Simulation summary

We ran r2SCAN+rVV10 on an F atom (in F4W; bonded to W) of reacted WF6 (split into F4W (on Ta) and 2 × F (on Ta)) on bare Ta(110) (coverage 0.81 per nm²) (remark: other products may be lower) and found that its length of the F–W bond is 1.87 angstrom and its height z (z = 0 at the top heavy atom of the adsorbate-free surface) is 3.2 angstrom.